Calculations on the band of the bend of OH bonded to Si (mixed with the Si-O stretch of OH bonded to Si; motion of the slab's own bonds; the 3rd highest in wavenumber of 3 such; one mode per cell) at the reacting site before the step O-Ru(C5H5)(CO)2* + H2O → O-Ru(OH)(CO)2* + CpH (earlier: RuCpEt(CO)2 binds at O-H and loses Et as C2H6) on SiO2(101) (α-cristobalite, 4.9 single silanols/nm²) (supercell cross-section 1.6 nm²) with r2SCAN+rVV10 (remark: not checked against measurements) yield a per-cell infrared absorption intensity for light polarized normal to the surface of 33 km/mol.
Calculations on the band of the Si-N stretch of N bonded to two C and Si (mixed with the N-C stretch of CH3 bonded to N; one mode per cell) at the reacting site after the step Hf(NEtMe)4 → Hf(NEtMe)3* + NEtMe* on bare Si(100), with buckled dimers (p(2×2)) (1.2 nm² cell) with r2SCAN+rVV10 (remark: not checked against measurements; the product may have lower forms) yield a per-cell infrared absorption intensity for light polarized normal to the surface of 3.1 km/mol.
With rev-vdW-DF2, we obtain for the band of the Si-N stretch of NH2 bonded to Si (2 modes per cell) at the reacting site before the step N-H* + SiMe3(NMe2) → N-SiMe3* + HNMe2 on β-Si3N4(10-10) with 4.5 NH2/nm² and 4.5 NH/nm² (supercell cross-section 1.3 nm²) (remark: not checked against measurements) a per-cell infrared absorption intensity for light polarized normal to the surface of 58 km/mol.
Calculations on the band of the rock of CH3 bonded to Si (the 2nd highest in wavenumber of 3 such; 2 modes per cell) at the reacting site before the step O-SiMe3* + TiCl4 → O-TiCl3* + SiMe3Cl (earlier: SiMe3(NMe2) binds at O-H and loses NMe2 as HNMe2) on hydroxylated α-Al2O3(0001), with 15.3 bridging OH per nm² (1.4 nm² cell) with r2SCAN+rVV10 (remark: not checked against measurements) yield a per-cell infrared absorption intensity for light polarized normal to the surface of 3.2 km/mol.
With GGA-PBEsol, we obtain for the band of the bend of OH bonded to Hf (one mode per cell) at the reacting site before the step O-H* + GaEt3 → O-GaEt2* + C2H6 on hydroxylated (-111)-oriented monoclinic HfO2 surface with 2.3 × 10¹⁴ terminal and 2.3 × 10¹⁴ bridging OH per cm² (supercell cross-section 1.3 nm²) (remark: not checked against measurements; rough, from few k-points) an in-plane IR intensity per cell (x + y) of 86 km/mol.
Calculations on the band of the bend of CH bonded to two C and Ru (the 5th highest in wavenumber of 6 such; 2 modes per cell) at the reacting site after the step RuCp2 → Ru(C5H5)* + C5H5* on Ir(111), with a quarter layer of O in fcc hollows (2×2) (1.0 nm² cell) with GGA-PBEsol (remark: not checked against measurements; the product may have lower forms) yield a per-cell infrared absorption intensity for light polarized normal to the surface of 0.7 km/mol.
With r2SCAN+rVV10, we obtain for the band of the antisymmetric Hf-N stretch of N bonded to two C and Hf (mixed with the rock of CH3 bonded to N; symmetric N-C stretch of CH3 bonded to N; one mode per cell) at the reacting site after the step O-H* + Hf(NMe2)4 → O-Hf(NMe2)3* + HNMe2 on OH/H-terminated Ge(100)-(2×1) (one of each per dimer, all OH on the same side of the dimer row) (supercell cross-section 1.3 nm²) (remark: not checked against measurements; the product may have lower forms) a per-cell infrared absorption intensity for light polarized normal to the surface of 0.0 km/mol.
With GGA-PBEsol, we obtain for the band of the symmetric W-F stretch of F bonded to Ru and W (one mode per cell) at the reacting site before the step WF4* → WF3* + F* (earlier: WF6 dissociates at its bond to F, then the fragment gives F to the face) on clean Ru(0001) surface (supercell cross-section 1.0 nm²) (remark: not checked against measurements) a per-cell infrared absorption intensity for light polarized normal to the surface of 2.5 km/mol.
Calculations on the band of the O-H stretch of hydrogen-bonded OH bonded to Al and In (one mode per cell) at the reacting site before the step O-AlCl2* + H2O → O-AlCl(OH)* + HCl (earlier: AlCl3 monomer binds at O-H and loses Cl as HCl) on amorphous InGaZnO4 with 6.9 OH per nm² (1.2 nm² cell) with GGA-PBEsol (remark: not checked against measurements; one small patch, and a learned potential made the glass; rough, from few k-points) yield an in-plane IR intensity per cell (x + y) of 1100 km/mol.